Simulation summary

| Crystal | Symmetry | Functional | Result |
|---|---|---|---|
| Cu3K3Sb2 | No. 166 | DFT (r2SCAN) | density 4.07 g/cm³; formation energy ΔE_cp relative to the most competing phases 67 meV atom⁻¹; cohesion energy 2.71 eV per atom |
| Rh2LuB2 | No. 139 | DFT (r2SCAN) | density 10.59 g/cm³; formation energy ΔE_cp relative to the most competing phases 55 meV atom⁻¹; cohesion energy 6.26 eV per atom; DOS at the Fermi level 0.31 per eV per atom |
| Pt3AuBi5Te3 | P3m1 | r2SCAN+D4 | density 11.48 g/cm³; formation energy ΔE_cp relative to the most competing phases 26 meV atom⁻¹; DOS at the Fermi level 0.39 per eV per atom |
| ScTiFe4Ge2 | P4/mmm | DFT (r2SCAN) | density 6.86 g/cm³; formation energy ΔE_cp relative to the most competing phases 276 meV atom⁻¹; cohesion energy 4.53 eV per atom; DOS at the Fermi level 0.49 per eV per atom |